First-principles data

[LDA (VWN)] orthorhombic In4P2BiSb (space group Pmm2), -1% strain applied along the [100] axis: calculated energy band gap = 0.00 eV
[HSE06] LuCu4Al8 (space group I4/mmm): calculated energy band gap = 0.00 eV
[r2SCAN] BaRa2Ga3Si3H3 (space group R3), on the lattice of BaRa2Al3Si3H3: calculated energy band gap = 0.86 eV
[HISS] rhombohedral SnPbAs2 (space group R3m), in the unit cell of SnSbAs2: calculated energy band gap = 0.00 eV
[HSE06] HfZn3Ga3 (space group R-3m), -0.5% biaxial strain in the (0001) plane: calculated energy band gap = 0.00 eV
[HSE06+D3(BJ)] alpha-Bi2SeO5, under +1.8% shear between [001] and [100]: calculated energy band gap = 4.09 eV
[MGGAC] W2CoAl3 (space group R-3m), +3% biaxial strain in the (0001) plane, other dimensions held: calculated energy band gap = 0.00 eV
[WC] trigonal BaSrAl4O8 (space group P-31m): calculated energy band gap = 4.43 eV